First-principles data

Q: What does transition-state theory on r²SCAN+rVV10 give for the reaction CH3* + H* → CH4(g) (recombinative desorption) at two bonded surface atoms (Ga-CH3 and As-H) on otherwise clean (110) surface of GaAs subjected to −1.5% strain in the surface plane (1.31 nm² surface cell) (remark: this method missed its lab check on barriers; a higher saddle may lie on the way)?
A: The log10 of the rate constant of crossing the barrier in s⁻¹ (400 °C) is 2.0, the log10 of the rate constant of crossing the barrier in s⁻¹ (550 °C) is 4.0 and the log10 of the rate constant of crossing the barrier in s⁻¹ (700 °C) is 5.4.

Task: estimate the r²SCAN+rVV10 result for O vacancy in the vicinity of the a-SiO$_2$/a-Al$_2$O$_3$ interface (0.9 Å into the amorphous SiO2 from interface 1, total charge 0, reaction: Si-Si + HF → Si-F + H-Si) (remark: one path at one site in one model; not checked against measurements).
Answer: forward barrier 1.81 eV, reverse barrier 1.85 eV and reaction energy (final less initial state) -0.05 eV

Q: What does r²SCAN on HSE06 geometries give for a Cd atom occupying a Ge lattice site in rutile germania (charge 0, S = 1, approximately D2h symmetry)?
A: The net spin on all the Cd atoms is 0.32 electrons, the net spin on all the Ge atoms is -0.02 electrons and the net spin on all the O atoms is 1.70 electrons.

Task: estimate the RPBE on r²SCAN geometries result for W-site B in amorphous Ta$_{40}$W$_{35}$Si$_{25}$ (mean of the per-site values) (remark: not checked against measurements; a learned potential made the glass; only 1 site gave a value; sites were chosen for an easy hop of the host's atom).
Answer: binding energy to a neighbouring W vacancy (positive if they attract) 0.57 eV and activation energy of the vacancy hop relative to W's own (barrier difference less binding) -1.78 eV

Q: What does PBEsol give for a Re atom occupying a Si lattice site in 3C-silicon carbide (F$\bar{4}$3m, No. 216) (charge state +1, 2 unpaired electrons)?
A: The distance from Re to C (the 4 nearest C) is 1.98 Å and the stretching force constant between Re and C (the 4 nearest C) is 15.1 eV/Å².

Task: estimate the HSE06-D3(BJ)//r²SCAN+rVV10 result for the reaction Hf(NMe2)2* + F* + Ga(NMe2)3(g) → Hf(NMe2)3* + GaF(NMe2)2(g) at a top Hf atom (originally bonded to 6 F) on ($\bar{1}$11) facet of HfF$_4$ (1.78 nm² surface cell) (remark: not checked against measurements; a state may be metastable).
Answer: reaction energy of the ligand's uptake 0.45 eV

Task: estimate the r²SCAN+rVV10//rev-vdW-DF2 result for the dissociation step O$_2$(a) → 2 O(a) on Ir(211) bearing an adlayer of 1.6 EtCp per square nanometre (surface cell area 1.82 nm²) (remark: the same calculation in rev-vdW-DF2 missed its lab check on clean surfaces' barriers; no saddle was found on the path; the clean surface's cell may differ in width).
Answer: energy of the proposed path's top less that on the clean surface, both relative to the gas -0.14 eV

Task: estimate the HSE06 at r²SCAN's lattice result for C on N's site next to interstitial H in wurtzite AlN (P63mc) (charge +1, Cs symmetry, local vibrational mode: the highest of 2, mainly a stretch of C-H).
Answer: harmonic wavenumber 2977 cm-1

Task: estimate the ωB97M-V/C-PCM//B3LYP-D4 result for the reaction of aqueous HF$_2$⁻ and NH$_4$⁺ with Si(SiH$_3$)$_2$(OH)-H that breaks its Si-H bond (a cluster representing silicon) (extra explicit H2O: 3, etchant: 1 mol/L, preassociated, mechanism: associative) (remark: this method missed its lab check).
Answer: Gibbs energy of the reactant complex relative to the separated reactants (25 °C) 27.0 kJ/mol, Gibbs energy of the first transition state relative to the separated reactants (Si-F forms and 2 H transfers, 25 °C) 64.7 kJ/mol, Gibbs energy of the intermediate relative to the separated reactants (adduct, 25 °C) 38.6 kJ/mol, Gibbs energy of the second transition state relative to the separated reactants (Si-H breaks and H transfer, 25 °C) 75.7 kJ/mol and Gibbs energy of the product complex relative to the separated reactants (25 °C) -60.6 kJ/mol

Task: estimate the optB88-vdW on rev-vdW-DF2 geometries result for an ordered monolayer of the amine C18H39N (R-NH2 → RNH2*, R = octadecyl) on bare WC(0001), ending in W (Γ = 3.9 molecules nm⁻², 2/cell) (remark: this kind of calculation missed its lab check; such changes were mostly too negative; noisy by about 0.05 eV).
Answer: change in work function on coating -2.54 eV

Q: What does HSE06 give for Ga on Al's site next to La on Al's site in alpha-Al2O3 (R-3c) (in its lowest form at each charge) (remark: the supercell may bias an open shell's anisotropy; not checked against measurements)?
A: The slope of the formation energy with tensile biaxial strain in the (001) plane (charge +1, Fermi level at the valence band top) is -570 meV/%, the slope of the formation energy with tensile strain under uniaxial stress along [100] (charge +1, Fermi level at the valence band top, minimum over orientations) is -240 meV/% and the slope of the formation energy with tensile strain under uniaxial stress along [100] (charge +1, Fermi level at the valence band top, maximum over orientations) is -169 meV/%.

Task: estimate the LAK ΔSCF on r²SCAN geometries result for an O atom (of a hydroxyl; neighbours Zn at 1.88 Å (which has 4 O), In at 2.13 Å (5 O); H at 1.016 Å; 1.02 Å from the defect) at interstitial H (charge +1; as a hydroxyl; nearest metals Zn at 2.3 Å, In at 2.7 Å, Zn at 2.8 Å, In at 2.9 Å and Zn at 3.0 Å) in amorphous oxide of In and Zn in the atomic ratio 1:2 (remark: a learned potential made the glass; includes a lasting rearrangement of the glass; without the cell's charged background, about 0.2 eV higher per unit of positive charge).
Answer: core-level O 1s binding-energy shift (relative to its element's mean in the defect-free film) 1.07 eV

Q: What does DD-r²SCAN give for a Ni atom occupying a Sn lattice site in rutile tin dioxide (overall spin moment 1 μB when the defect charge is +1, 0 μB when it is 0)?
A: The transition level above valence band (+1/0) is 1.03 eV and the transition level below conduction band (+1/0) is 2.96 eV.

Q: What does r²SCAN+rVV10 with HSE06 band edges give for a Li atom occupying a Ge lattice site in ordered GeSe$_{0.75}$S$_{0.25}$ (P$\bar{1}$, No. 2) (ordered alloy, 2i site coordinated by 1 S and 2 Se, mean distance 2.53 Å) (remark: this method missed its lab check)?
A: The highest stable charge is 0.00 e and the lowest stable charge is -1 e.

Task: estimate the r2SCAN result for a Zn atom (bonded to 4 O; 2.77 Å from the defect) at an O vacancy (charge 0; the missing O was bonded to 2 Ga and 2 Zn; nearest metals Ga at 1.6 Å, Ga at 1.8 Å, Zn at 2.5 Å, Zn at 2.6 Å and Zn at 2.8 Å) in amorphous Ga-Zn oxide (Ga:Zn = 2:1) (remark: not checked against measurements; a learned potential made the glass; with the core hole its sign may differ).
Answer: initial-state Zn 1s binding-energy shift (relative to its element's mean in the defect-free film) 0.11 eV and initial-state Zn 1s binding-energy shift (relative to the same atom without the defect) 0.16 eV

Q: What does HISS + one-dimensional multiphonon theory with HSE06 coupling give for the complex formed by an O vacancy and a W atom occupying a Hf lattice site in baddeleyite-type hafnia (O site with 3 Hf at avg. 2.08 Å, spin moment 2 μB for charge +2 and 1 μB for charge +1, metastable state at charges +2 and +1) (remark: from an extrapolated curve; other routes probably dominate; such values missed their lab check badly, and real capture can be far faster)?
A: The direct multiphonon capture cross-section at 300 K (electron capture at charge +2) is 1.4e-20 cm².

Task: estimate the HSE06 on r²SCAN geometries result for MgZnO2 (Pmc21) with Sb on 12.5% of the Mg sites (2.6×10²¹ cm⁻³) (ordered alloy, periodic array of neutral dopants, at the undoped r2SCAN lattice, site symmetry m, no spin-orbit coupling) (remark: not checked against measurements; the host is distorted throughout the cell; another form is close in energy, and other methods may prefer it).
Answer: theoretical mean energy of the second-lowest majority-spin impurity band in the gap (above the valence band edge) 3.50 eV, theoretical bottom of the second-lowest majority-spin impurity band in the gap (above the valence band edge) 3.45 eV, theoretical top of the second-lowest majority-spin impurity band in the gap (above the valence band edge) 3.56 eV, filling of the second-lowest majority-spin impurity band in the gap 100 %, share on Sb of the second-lowest majority-spin impurity band in the gap 54 % and share on Sb's neighbors of the second-lowest majority-spin impurity band in the gap 27 %

Q: What does CCSD(T)//ωB97X-D3(BJ) give for the gas-phase dissociative ionization e⁻ + CuCp(CO) → Cu(CO) + Cp⁺ + 2 e⁻ (remark: not checked against measurements)?
A: The thermochemical threshold energy at 0 K is 12.70 eV.

Task: estimate the rev-vdW-DF2 result for I elimination from adsorbed SiH$_2$I$_2$ to adsorbed SiH$_2$I on Si-terminated RhSi(011) (MnP-type, lattice axes b < a < c) carrying 10.1 F/nm² (surface cell area 1.58 nm²) (remark: this method missed its lab check on clean surfaces' barriers; the surface itself rearranges; the layer rearranges into a lower form than its reference; the layer has a lower arrangement that the search missed; the barrier may be too high, as the path starts above the reactants' lowest state; counts from the reactant's rearranged layer; the top may be too high, as its layer is in a higher form than the reactant's; may include a further rebuilding of the surface).
Answer: activation barrier from the adsorbed reactant 3.14 eV

Task: estimate the HSE06 ΔSCF on r²SCAN+rVV10 geometries result for a C atom (in CH3; bonded to 3 H, and to In of the surface) of the adsorbed product of the step InMe3 → InMe2* + Me* on bare InAs (110) substrate (adsorbate coverage of 0.64 per nm²) (remark: not checked against measurements; the product may have lower forms).
Answer: core-level C 1s binding-energy shift (relative to C bonded to 3 H and In in gaseous InMe3) -1.63 eV

Task: estimate the harmonic transition-state theory on rev-vdW-DF2 result for the reaction Si3H8* → SiH3SiHSiH3* + H* on Si-terminated IrSi(011) (axes b < a < c) precovered with 2.5 CH2CHCH2 per nm² (1.57 nm² cell) (remark: this method missed its lab check on clean surfaces' barriers; the layer rearranges into a higher form than its reference, and a lower one may exist).
Answer: log10 of the reaction probability per collision from the gas (300 °C, if the layer doesn't block it) -8.3

Q: What does r²SCAN+rVV10//rev-vdW-DF2 give for the reaction Cu(P(CH3)3)(acac)* → Cu(acac)* + P(CH3)3* on Al-terminated θ-CuAl2(001) precovered with 5.5 CH3 per nm² (1.83 nm² cell, acac: acetylacetonate) (remark: the same calculation in rev-vdW-DF2 missed its lab check on clean surfaces' barriers; the saddle has no imaginary mode on a rigid slab; the surface itself rearranges; the layer rearranges into a higher form than its reference, and a lower one may exist; the clean surface was searched harder than the layer; the clean surface's value is doubtful; further bonds break past the saddle)?
A: The energy of the transition state less that on the clean surface, both relative to the gas is 1.22 eV.

Q: What does ωB97X-D3(BJ) give for TS(HfI$_4$ + Si$_2$Cl$_6$ → Hf(SiCl$_3$)I$_3$ + SiCl$_3$I, gas-phase silylation) (on the singlet surface)?
A: The Hf-I distance (breaking bond) is 2.93 Å, the Hf-I Mayer bond order (breaking bond) is 0.52, the Si-Si distance (breaking bond) is 2.78 Å, the Si-Si Mayer bond order (breaking bond) is 0.43, the Hf-Si distance (forming bond) is 2.92 Å and the Hf-Si Mayer bond order (forming bond) is 0.36.

Task: estimate the r2SCAN result for cadmium sulphide (CdS) (P6$_3$mc, No. 186) (B4 structure, tensile axis ∥ [10$\bar{1}$0], uniaxial stress state).
Answer: transverse strain (perpendicular to the load and to [-12-10], at 1% tensile strain) -0.2 %, transverse strain (perpendicular to the load and to [-12-10], at 2.5% tensile strain) -0.7 %, transverse strain (perpendicular to the load and to [-12-10], at 5% tensile strain) -1.4 %, transverse strain (perpendicular to the load and to [-12-10], at 7.5% tensile strain) -2.3 %, transverse strain (perpendicular to the load and to [-12-10], at 10% tensile strain) -3.4 % and transverse strain (perpendicular to the load and to [-12-10], at 12.5% tensile strain) -4.4 %

Task: estimate the rev-vdW-DF2 with spin-orbit coupling result for a bilayer of WSiGeN4 (N-Si-N-W-N-Ge-N from the bottom) on WSi2N4 in AbBcBbA BcCaCcB stacking (sites lettered from the bottom, anions in capitals, strained to a common lattice) (remark: not checked against measurements).
Answer: valence band maximum relative to the vacuum above (at Γ) -5.671 eV, share of the valence band maximum on layer 1 from the bottom 95 %, share of the valence band maximum on layer 2 from the bottom 5 %, conduction band minimum relative to the vacuum above (at K) -3.997 eV, share of the conduction band minimum on layer 1 from the bottom 0.00 % and share of the conduction band minimum on layer 2 from the bottom 100 %

Task: estimate the r2SCAN result for the Ni-S complex formed by replacing two Cu atoms with one Ni and one S in copper (Cu) (Fm$\bar{3}$m, No. 225) (supercell size: 108 sites) (remark: not checked against measurements; only an order of magnitude, with no vibrational entropy).
Answer: log10 of the equilibrium pairing constant (the pairs' concentration over the product of the lone atoms', all per host atom, in dilute solution at 100 °C) 2.8 and log10 of the equilibrium pairing constant (the pairs' concentration over the product of the lone atoms', all per host atom, in dilute solution at 400 °C) 2.1

Task: estimate the HSE06 ΔSCF on r²SCAN geometries result for an O atom (neighbours Ga at 1.82 Å (which has 4 O), In at 2.07 Å (5 O), In at 2.19 Å (6 O)) in In-Ga-Zn oxide (amorphous, 5:1:3 metal atomic ratio) (defect-free quenched configuration #5) (remark: not checked against measurements; a learned potential made the glass).
Answer: core-level O 1s binding-energy shift (relative to its element's mean in the defect-free film) 0.29 eV

Q: What does PBEsol on HSE06 geometries give for the complex formed by a Ti atom occupying a Zr lattice site and a Mg atom occupying a Zr lattice site in monoclinic zirconium dioxide (P2$_1$/c, No. 14) (charge -1, spin 1/2, about C1 symmetry, nucleus: Mg with 6 O at 2.10 to 2.27 Å, part of the defect, 2.17 Å from the atom with the most spin) (remark: this charge is never the stable one; the isotropic part lacks core polarization)?
A: The isotropic ²⁵Mg hyperfine coupling a is 2.18 MHz and the axial ²⁵Mg hyperfine coupling b (A∥ = a + 2b) is -0.18 MHz.

Task: estimate the binary-encounter-Bethe (BEB) theory on G0W0 levels//ωB97X-D3(BJ) result for gaseous MoBr(CO)3 (name: bromotricarbonylmolybdenum) (remark: not checked against measurements).
Answer: total electron-impact ionization cross section at 10 eV 0.367 Å², total electron-impact ionization cross section at 12 eV 1.39 Å², total electron-impact ionization cross section at 15 eV 3.41 Å², total electron-impact ionization cross section at 20 eV 7.14 Å², total electron-impact ionization cross section at 30 eV 12.8 Å² and total electron-impact ionization cross section at 50 eV 17.3 Å²

Task: estimate the r²SCAN+rVV10 result for magnesium- and titanium-codoped wurtzite GaN, with 16.7% and 16.7% of cation sites occupied, respectively ((0001) film, +2% biaxial strain, one Ga$_{32}$Mg$_8$Ti$_8$N$_{48}$ SQS).
Answer: mean Bader charge of Ga 1.65 e, mean Bader charge of Mg 1.70 e, mean Bader charge of Ti 2.04 e and mean Bader charge of N -1.72 e

Task: estimate the r2SCAN result for beryllium- and zirconium-codoped wurtzite AlN, with 16.7% and 16.7% of cation sites occupied, respectively (zero stress, one Al$_{32}$Be$_8$Zr$_8$N$_{48}$ SQS supercell, coherent switching path through the planar layered-hexagonal structure) (remark: not checked against measurements).
Answer: switching barrier 176.2 meV per formula unit, energy of the reversed state relative to the start, with the dopants left in place -3.7 meV per formula unit and spontaneous polarization (half the charge switched along c) 118.6 μC/cm²

Q: What does rev-vdW-DF2 give for Mg in place of one Si atom in the top plane of the Si-terminated C49-TiSi2(021) surface (axes a < c < b) (remark: this method missed its lab check on pure metals; the real surface would probably be partly covered by its own adatoms; metastable, as the impurity lies lower away from the site)?
A: The substitution energy (Mg taken from solid Mg, Si returned to solid Si) is 0.05 eV and the segregation energy (from the like site 5.4 Å deep, negative if this site is favored) is -1.23 eV.